First-principles data

r2SCAN+rVV10 run on manganese tungstate (No. 63), neutral O-site vacancy (V_O) (3-fold site), cell size N_atoms = 36 (remark: not the ground state) finished: cell spin magnetic moment = 30 Bohr magnetons, largest on-site spin moment = 4.317 Bohr magnetons
r2SCAN run on MgPbSn₂Te₄ (No. 10), Sb atom occupying a Pb lattice site (Sb_Pb), substitution level 1/4 (remark: doubtful) finished: cell spin magnetic moment = 0.268 Bohr magnetons, largest on-site spin moment = 0.104 Bohr magnetons
r2SCAN run on Ga₅AlN₄P₂ (No. 146), Fe atom occupying a Ga lattice site (Fe_Ga) (next to 4 N), substitution level 1/10 finished: cell spin magnetic moment = 5 Bohr magnetons, largest on-site spin moment = 3.874 Bohr magnetons
r2SCAN run on rhombohedral potassium niobate, Mg atom occupying a Nb lattice site (Mg_Nb), 25% Mg substitution finished: cell spin magnetic moment = 3 Bohr magnetons, largest on-site spin moment = 0.704 Bohr magnetons
r2SCAN+rVV10 run on La₃GaO₆ (No. 36), H atom occupying an O lattice site (H_O) (site 1 of 4), substitution level 1/24 finished: cell spin magnetic moment = 1 Bohr magnetons, largest on-site spin moment = 0.082 Bohr magnetons
PBEsol run on ZrCo₄Au (No. 216), Ir atom occupying a Co lattice site (Ir_Co), substitution level 1/16 (remark: doubtful) finished: cell spin magnetic moment = 18.45 Bohr magnetons
r2SCAN run on Fe₃Pd₁₃ (No. 38), Ag atom occupying a Pd lattice site (Ag_Pd) (site 3 of 7), substitution level 1/26 (remark: doubtful) finished: cell spin magnetic moment = 27.86 Bohr magnetons
r2SCAN+rVV10 run on melilite-type Ba₂FeGe₂O₇, neutral Ba-site vacancy (V_Ba), cell size N_atoms = 48 finished: cell spin magnetic moment = 18 Bohr magnetons, largest on-site spin moment = 3.726 Bohr magnetons
HLE17 run on Ga₅Al₃P₅As₃ (No. 6), neutral Ga-on-As antisite (Ga_As) (site 1 of 3), cell size N_atoms = 32 (remark: doubtful: the moment doesn't fit the electron count, so bands are partly filled on this k-mesh) finished: cell spin magnetic moment = 0.664 Bohr magnetons, largest on-site spin moment = 0.122 Bohr magnetons
LDA run on Ag₂HgSnS₂Se₂ (No. 42), As atom occupying a S lattice site (As_S), 25% As substitution (remark: doubtful) finished: cell spin magnetic moment = 0.000 Bohr magnetons, largest on-site spin moment = 0.000 Bohr magnetons
r2SCAN run on MgZnSe₂ (No. 156), neutral Zn-site vacancy (V_Zn) (site 2 of 3), cell size N_atoms = 36 (remark: doubtful: the moment doesn't fit the electron count, so bands are partly filled on this k-mesh) finished: cell spin magnetic moment = 1.75 Bohr magnetons, largest on-site spin moment = 0.314 Bohr magnetons
PBEsol run on zinc titanium nitride (No. 33), In atom occupying a Ti lattice site (In_Ti), substitution level 1/8 (remark: doubtful: the moment doesn't fit the electron count, so bands are partly filled on this k-mesh) finished: cell spin magnetic moment = 0.677 Bohr magnetons, largest on-site spin moment = 0.065 Bohr magnetons
r2SCAN+D3(BJ) run on CsHf₂Br₉ (No. 13), Se atom occupying a Br lattice site (Se_Br) (site 2 of 5), substitution level 1/36 finished: cell spin magnetic moment = 1 Bohr magnetons, largest on-site spin moment = 0.596 Bohr magnetons
r2SCAN+rVV10 run on BaCuPS4 (I-4), Ni substituting for Cu, 1 in 4 finished: cell spin magnetic moment = 1 Bohr magnetons, largest on-site spin moment = 0.769 Bohr magnetons
PBEsol run on RaMg2S3 (Immm), Bi substituting for S (6-fold site), 1 in 27 finished: cell spin magnetic moment = 1 Bohr magnetons, largest on-site spin moment = 0.299 Bohr magnetons
LDA run on In₈PAs₃Sb₄ (No. 6), neutral Sb-site vacancy (V_Sb) (site 4 of 4), cell size N_atoms = 32 (remark: doubtful) finished: cell spin magnetic moment = 0.170 Bohr magnetons, largest on-site spin moment = 0.026 Bohr magnetons